DFT results

amorphous Ga-Zn-O with Ga:Zn = 1:2, Zn atom (neighbours O at 1.93, 1.99 and 2.01 Å; nearest metal Zn at 2.69 Å; 2.11 Å from the defect) at an O vacancy holding one H (charge 0; as H on metal; the missing O was bonded to 1 Ga and 2 Zn; nearest metals Ga at 1.8 Å, Zn at 1.9 Å, Zn at 2.1 Å, Zn at 3.0 Å and Ga at 3.4 Å) | LAK on r2SCAN geometries (remark: not checked against measurements; a learned potential made the glass; the isotropic part lacks core polarization; this form is never the stable one in HSE06) | A_iso(⁶⁷Zn): 94.0 MHz | ⁶⁷Zn hyperfine coupling A_xx (smallest-magnitude principal value): 82.0 MHz | ⁶⁷Zn hyperfine principal value (intermediate in magnitude): 87.0 MHz | principal value of A(⁶⁷Zn) with the largest magnitude: 114 MHz
amorphous InGaZnO4 of low density (5.53 g/cm³), Zn atom (neighbours O at 1.87, 1.91 and 1.92 Å; H at 1.76 Å; nearest metal Zn at 2.81 Å; 1.76 Å from the defect) at interstitial H (charge 0; as H on metal; nearest metals Zn at 1.7 Å, Zn at 1.8 Å, Ga at 2.6 Å, Ga at 3.3 Å and Zn at 3.3 Å) | HSE06 on r2SCAN geometries (remark: a learned potential made the glass; the isotropic part lacks core polarization; this form is never the stable one in HSE06) | A_iso(⁶⁷Zn): -40.8 MHz | ⁶⁷Zn hyperfine coupling A_xx (smallest-magnitude principal value): -27.1 MHz | ⁶⁷Zn hyperfine principal value (intermediate in magnitude): -42.3 MHz | principal value of A(⁶⁷Zn) with the largest magnitude: -53.1 MHz